First-principles data

## O3-NaRhO2, temperature: 300
PBEsol results
κL in the highest-conductivity direction (BTE, PBEsol, 300 K): 48.53 W/m-K
κL along the lowest-κL direction (PBEsol, 300 K): 7.60 W/m-K
PBEsol lattice thermal conductivity anisotropy κ_max/κ_min at room temperature: 6.4
average lattice thermal conductivity of the isotopically pure crystal at room temperature (BTE, PBEsol): 34.92 W/m-K
mean relative phonon linewidth at room temperature (BTE, PBEsol): 1.0 %
phonon mean free path at 50% cumulative lattice thermal conductivity at room temperature (BTE, PBEsol): 63.6 nm